## AgO (space group P4₂/mmc)
BLYP results
remark: without LO-TO splitting
top zone-centre optical mode: 416 1/cm